Computed values

| compound | system | functional | remark | result |
|---|---|---|---|---|
| Al2O3 on (001) silicon | Al atom (bonded to 3 O at 1.73 to 1.88 Å and 1 Al at 2.81 Å; 1.5 Å from the defect's centre; 3.4 Å into the amorphous Al2O3 from the interface) at an O vacancy (charge 0; 4.3 Å into the amorphous Al2O3 from the interface) in a stack | r2SCAN ΔSCF on HSE06 geometries | atoms' shifts narrowly missed their lab check; one small model of the interface; the frozen core made Al's shifts 12% off in test molecules | core-level shift (CLS) of Al 2p from its mean binding energy inside the pristine (defect-free) amorphous Al2O3 -1.49 eV |
| non-crystalline HfO2 layer over a non-crystalline Al2O3 underlayer | Al atom (bonded to 5 O at 1.78 to 1.98 Å; 6.4 Å from the defect's centre; 2.1 Å into the amorphous Al2O3 from the interface) at interstitial H (charge -1; 2.3 Å into the amorphous HfO2 from the interface) in a stack | r2SCAN ΔSCF on HSE06 geometries | atoms' shifts narrowly missed their lab check; one small model of the interface; the frozen core made Al's shifts 12% off in test molecules | XPS binding-energy shift of Al 2p from the same atom's defect-free value -0.12 eV |